Computed values

Calculations on the gas-phase reaction SnEt4 → SnHEt3 + C2H4 with r²SCAN-D4//PBE0-D3(BJ) (remark: not checked against measurements) yield an activation enthalpy at 298 K (one step) of 291.0 kJ/mol.
With PBE0-D3(BJ), we obtain for the gas-phase reaction Zr(NEt2)4 → Zr(NHEt)(NEt2)3 + C2H4 (remark: not checked against measurements) an activation enthalpy at 298 K (one step) of 254.0 kJ/mol and an activation entropy at 298 K and 1 bar (one step) of -16 J/(mol K).
Calculations on the gas-phase reaction HN(CH3)2 + Si(CH3)(OSiH3)3 → CH4 + Si(OSiH3)3(N(CH3)2) (second reactant: a molecular model of a methyl; surface modeled: a low-k organosilicate) with PW6B95-D3(BJ)//ωB97X-D3(BJ) (remark: not checked against measurements) yield an activation enthalpy at 298 K (from separated reactants, singlet path) of 172.9 kJ/mol.
With PBE0-D3(BJ), we obtain for the gas-phase reaction B(OEt)3 + HF → BF(OEt)2 + EtOH (remark: not checked against measurements; the barrier from the reactants' complex may be much higher) an activation enthalpy at 298 K (one step, from separated reactants) of 64.9 kJ/mol and an activation entropy at 298 K and 1 bar (one step, from separated reactants) of -142 J/(mol K).
With PBE0-D3(BJ)//ωB97X-D3(BJ), we obtain for the gas-phase protolysis SiH4 + HCl → SiH3Cl + H2 (remark: the same calculation in ωB97M-V missed its lab check on activation energies) an activation enthalpy at 298 K (from separated reactants, singlet path) of 138.7 kJ/mol.
Calculations on the gas-phase reaction SiH3(NHiPr) → SiH3(NH2) + propene with CCSD(T)//PBE0-D3(BJ) (remark: not checked against measurements) yield an activation enthalpy at 298 K (one step) of 299.2 kJ/mol.
Calculations on the gas-phase reaction InH2(NiPr2) → InH + HNiPr2 with CCSD(T)//PBE0-D3(BJ) (remark: not checked against measurements) yield an activation enthalpy at 298 K (one step) of 192.1 kJ/mol.
Calculations on the gas-phase oxidative addition IrCl(CO)2 + HCl → IrHCl2(CO)2 with CCSD(T)//ωB97X-D3(BJ) (remark: the same calculation in ωB97M-V missed its lab check on activation energies; its basis overbinds saddles with such heavy atoms, so the barrier is probably too low) yield an activation enthalpy at 298 K (from separated reactants, singlet path) of -22.7 kJ/mol.
Calculations on the gas-phase reaction Si(CH3)3(OCH3) + Si(OH)(OSiH3)3 → Si(OH)(CH3)3 + Si(OCH3)(OSiH3)3 (second reactant: a molecular model of a lone silanol; surface modeled: silica) with ωB97M-V//ωB97X-D3(BJ) (remark: not checked against measurements; part of the path wasn't followed, so the barrier may be higher) yield an activation enthalpy at 298 K (from separated reactants, singlet path) of 62.6 kJ/mol.
With ωB97M(2)//PBE0-D3(BJ), we obtain for the gas-phase reaction SiHMe(OEt)2 + HF → SiHF(OEt)2 + CH4 (remark: not checked against measurements; the barrier from the reactants' complex may be much higher) an activation enthalpy at 298 K (one step, from separated reactants) of 134.0 kJ/mol.
With r²SCAN-D4//PBE0-D3(BJ), we obtain for the gas-phase reaction Li(iPr-amd) + H2O → Li(OH) + HiPr-amd (iPr-amd: N,N'-diisopropylacetamidinato) (remark: not checked against measurements; the saddle lies below the separated products; the reactants first form a complex; the barrier from the reactants' complex may be much higher) an activation enthalpy at 298 K (one step, from separated reactants) of -71.8 kJ/mol.
With ωB97M(2)//PBE0-D3(BJ), we obtain for the gas-phase reaction InCl2(NEt2) → InHCl2 + EtN=CHMe (remark: not checked against measurements) an activation enthalpy at 298 K (one step) of 142.5 kJ/mol.
With r²SCAN-D4//PBE0-D3(BJ), we obtain for the gas-phase reaction PdCp(allyl) + NH3 → Pd(allyl)(NH2) + CpH (remark: not checked against measurements; the saddle lies below the separated products; the barrier from the reactants' complex may be much higher) an activation enthalpy at 298 K (one step, from separated reactants) of 64.1 kJ/mol.
Calculations on the gas-phase reaction Al(CH3CH(CH3)O)(CH3)2 + Si(NH2)4 → Al(CH3CH(CH3)O)(CH3)(NH2) + Si(CH3)(NH2)3 (second reactant: a molecular model of an amino group; surface modeled: silicon nitride) with PW6B95-D3(BJ)//ωB97X-D3(BJ) (remark: not checked against measurements; another of the model's groups binds in the highest saddle, which may lie too low) yield an activation enthalpy at 298 K (from separated reactants, singlet path) of 16.8 kJ/mol.
Calculations on the gas-phase reaction Ru(cymene) + Si(OH)(NH2)3 → RuH(OSi(NH2)3)(cymene) (second reactant: a molecular model of a silanol on nitride; surface modeled: silicon nitride; cymene: p-cymene) with PBE0-D3(BJ)//ωB97X-D3(BJ) (ωB97X-V for some structures) (remark: not checked against measurements; another of the model's groups binds in the highest saddle, which may lie too low) yield an activation enthalpy at 298 K (from separated reactants, singlet path) of -84.6 kJ/mol.
Calculations on the gas-phase reaction SnH3(NHMe) → SnH2 + MeNH2 with PBE0-D3(BJ) (remark: not checked against measurements) yield an activation enthalpy at 298 K (one step) of 181.9 kJ/mol and an activation entropy at 298 K and 1 bar (one step) of -2 J/(mol K).
Calculations on the gas-phase reaction Si(CH3)3(N(C(CH3)(NCH(CH3)2))(CH(CH3)2)) → CH3CH(CH3)NC(CH3)NC(CH3)CH3 + SiH(CH3)3 with r²SCAN+rVV10//PBE0-D3(BJ) (remark: the same calculation in ωB97M-V missed its lab check on main-group barriers) yield an activation enthalpy at 298 K (one step) of 209.4 kJ/mol.
Calculations on the ligand-exchange pathway from Rh(CH$_{2}$CHCH$_{2}$)$_{3}$ + Al(CH$_{3}$)$_{3}$ to Rh(CH$_{2}$CHCH$_{2}$)$_{2}$(CH$_{3}$) + Al(CH$_{2}$CHCH$_{2}$)(CH$_{3}$)$_{2}$ in the gas phase with PBE0-D3(BJ)//ωB97X-D3(BJ) (remark: not checked against measurements; the saddle lies below the separated products; part of the path wasn't followed, so the barrier may be higher; a lower saddle may exist) yield an activation enthalpy at 298 K (from separated reactants, singlet path) of 50.6 kJ/mol.
With ωB97M-V//PBE0-D3(BJ), we obtain for the gas-phase reaction AsH2(CF3) → AsH + CHF3 (remark: not checked against measurements; the products need a change of spin) an activation enthalpy at 298 K (one step) of 248.4 kJ/mol, a Gibbs energy of activation at 298 K and 1 bar (one step) of 247 kJ/mol, a Gibbs energy of activation at 500 K and 1 bar (one step) of 246 kJ/mol and a Gibbs energy of activation at 700 K and 1 bar (one step) of 246 kJ/mol.
Calculations on the silyl-transfer reaction Al(C$_{2}$H$_{5}$)$_{3}$ + SiH$_{4}$ → Al(C$_{2}$H$_{5}$)$_{2}$(SiH$_{3}$) + C$_{2}$H$_{6}$ in the gas phase with r²SCAN-D4//ωB97X-D3(BJ) (remark: not checked against measurements) yield an activation enthalpy at 298 K (from separated reactants, singlet path) of 88.8 kJ/mol.
Calculations on the gas-phase reaction ZrCp2Cl2 + HF → ZrCpFCl2 + CpH with CCSD(T)//PBE0-D3(BJ) (remark: not checked against measurements; the barrier from the reactants' complex may be much higher) yield an activation enthalpy at 298 K (one step, from separated reactants) of 101.5 kJ/mol.
Calculations on the gas-phase reaction Si(tBu)(OMe)3 → SiH(OMe)3 + Me2C=CH2 with PBE0-D3(BJ) (remark: not checked against measurements) yield an activation enthalpy at 298 K (one step) of 328.3 kJ/mol and an activation entropy at 298 K and 1 bar (one step) of -19 J/(mol K).
With ωB97M(2)//PBE0-D3(BJ), we obtain for the gas-phase reaction SbMe3 + HF → SbMe2F + CH4 (remark: not checked against measurements; the barrier from the reactants' complex may be much higher) an activation enthalpy at 298 K (one step, from separated reactants) of 131.6 kJ/mol.
Calculations on the gas-phase reaction Sc(N(CH3)2)3 → Sc(CH3NCH2)(N(CH3)2) + HN(CH3)2 with ωB97M(2)//PBE0-D3(BJ) (remark: the same calculation in ωB97M-V missed its lab check on main-group barriers; the saddle lies below the separated products) yield an activation enthalpy at 298 K (one step) of 156.0 kJ/mol.
With PBE0-D3(BJ), we obtain for the gas-phase reaction Ga(OiPr) → Ga(OH) + propene (remark: not checked against measurements) an activation enthalpy at 298 K (one step) of 256.6 kJ/mol and an activation entropy at 298 K and 1 bar (one step) of 6 J/(mol K).
With ωB97M(2)//PBE0-D3(BJ), we obtain for the gas-phase reaction SiMe3(NC4H8) + H2O → SiMe3(OH) + pyrrolidine (NC4H8: pyrrolidino) (remark: not checked against measurements; the barrier from the reactants' complex may be much higher) an activation enthalpy at 298 K (one step, from separated reactants) of 79.4 kJ/mol.
Calculations on the gas-phase protolysis MoO2Br2 + (CH3)3CNH2 → MoO2((CH3)3CNH)Br + HBr with r²SCAN-D4//ωB97X-D3(BJ) (remark: the same calculation in ωB97M-V missed its lab check on activation energies) yield an activation enthalpy at 298 K (from separated reactants, singlet path) of 24.6 kJ/mol.
Calculations on the gas-phase reaction InH2(SMe) → InH + MeSH with r²SCAN-D4//PBE0-D3(BJ) (remark: not checked against measurements) yield an activation enthalpy at 298 K (one step) of 164.3 kJ/mol.
With ωB97M(2)//PBE0-D3(BJ), we obtain for the gas-phase reaction SiCl4 + H2S → SiCl3(SH) + HCl (remark: not checked against measurements; the barrier from the reactants' complex may be much higher) an activation enthalpy at 298 K (one step, from separated reactants) of 168.3 kJ/mol.
With ωB97M(2)//PBE0-D3(BJ), we obtain for the gas-phase reaction SrEt2 → SrHEt + C2H4 (remark: not checked against measurements; the saddle lies below the separated products) an activation enthalpy at 298 K (one step) of 80.5 kJ/mol.
With CCSD(T)//PBE0-D3(BJ), we obtain for the gas-phase reaction Co(acac)(C2H4)2 + H2 → CoH(C2H4)2 + Hacac (acac: acetylacetonato) (remark: not checked against measurements; the saddle lies below the separated products; a ground state's spin is unsure; oxidative addition wasn't searched) an activation enthalpy at 298 K (one step, from separated reactants) of 123.6 kJ/mol.
Calculations on the gas-phase reaction Pd(acac)2 + HF → PdF(acac) + Hacac (acac: acetylacetonato) with ωB97M(2)//PBE0-D3(BJ) (remark: not checked against measurements; the saddle lies below the separated products; the barrier from the reactants' complex may be much higher) yield an activation enthalpy at 298 K (one step, from separated reactants) of 71.7 kJ/mol.